Crystal	Space group	Case	Functional	Remark	Result
Mg3CdTe4	P-43m	Ru on Cd's site, an ordered alloy	DD-RSH-CAM	-	zero phonon line (hole capture at charge -1) 2.11 eV; relaxation energy (hole capture at charge -1) 0.17 eV; emission peak if radiative (hole capture at charge -1) 1.94 eV; emission width at 300 K (hole capture at charge -1) 0.22 eV
ZnMgO₂	Pmc2₁	rhenium incorporated on the zinc sublattice (Re(Zn)), chemically ordered alloy	DD-RSH-CAM	-	zero phonon line (hole capture at charge +2) 3.36 eV; relaxation energy (hole capture at charge +2) 1.08 eV; mean phonon energy (hole capture at charge +2) 76 meV; lower bound on the Huang Rhys factor (hole capture at charge +2) 14.2; classical barrier to nonradiative capture (hole capture at charge +2) 1.20 eV; emission peak if radiative (hole capture at charge +2) 2.28 eV
Zn₃MgSe₄	P4̄3m	vanadium incorporated on the magnesium sublattice, chemically ordered alloy	HSE	this method missed its lab check on levels	zero phonon line (hole capture at charge 0) 1.48 eV; relaxation energy (hole capture at charge 0) 0.40 eV; mean phonon energy (hole capture at charge 0) 22 meV; lower bound on the Huang Rhys factor (hole capture at charge 0) 17.6; classical barrier to nonradiative capture (hole capture at charge 0) 0.74 eV; emission peak if radiative (hole capture at charge 0) 1.08 eV
InAl3As4	P-43m	Mo on In's site, an ordered alloy	HSE	-	zero phonon line (electron capture at charge +1) 1.12 eV; relaxation energy (electron capture at charge +1) 0.20 eV; mean phonon energy (electron capture at charge +1) 29 meV; lower bound on the Huang Rhys factor (electron capture at charge +1) 7.1; classical barrier to nonradiative capture (electron capture at charge +1) 1.02 eV; emission peak if radiative (electron capture at charge +1) 0.91 eV
Al₂SbAs	P4̄m2	nickel incorporated on the aluminum sublattice (Ni(Al)), chemically ordered alloy	HSE	this method missed its lab check on levels	zero phonon line (electron capture at charge 0) 0.99 eV; relaxation energy (electron capture at charge 0) 0.21 eV; mean phonon energy (electron capture at charge 0) 32 meV; lower bound on the Huang Rhys factor (electron capture at charge 0) 6.6; classical barrier to nonradiative capture (electron capture at charge 0) 0.74 eV; emission peak if radiative (electron capture at charge 0) 0.78 eV
zinc-blende cadmium sulfide	F4̄3m	palladium at an interstitial site (Pdᵢ)	r2SCAN with HSE06 band edges	a lower state may be missing	zero phonon line (electron capture at charge +1) 1.15 eV; relaxation energy (electron capture at charge +1) 0.35 eV; mean phonon energy (electron capture at charge +1) 26 meV; lower bound on the Huang Rhys factor (electron capture at charge +1) 13.6; classical barrier to nonradiative capture (electron capture at charge +1) 0.46 eV; emission width at 300 K (electron capture at charge +1) 0.33 eV
wurtzite CdSe	P63mc	vanadium (V, which isn't a vacancy) on Cd's site	HSE	this method missed its lab check on levels	zero phonon line (hole capture at charge 0) 1.26 eV; relaxation energy (hole capture at charge 0) 0.42 eV; mean phonon energy (hole capture at charge 0) 21 meV; lower bound on the Huang Rhys factor (hole capture at charge 0) 19.7; classical barrier to nonradiative capture (hole capture at charge 0) 0.43 eV; emission peak if radiative (hole capture at charge 0) 0.85 eV
tetragonal PbTiO3	P4mm	Ce on Pb's site	HSE	not checked against measurements	zero phonon line (electron capture at charge +2) 2.26 eV; relaxation energy (electron capture at charge +2) 1.14 eV; mean phonon energy (electron capture at charge +2) 65 meV; lower bound on the Huang Rhys factor (electron capture at charge +2) 17.6; classical barrier to nonradiative capture (electron capture at charge +2) 0.27 eV; emission peak if radiative (electron capture at charge +2) 1.12 eV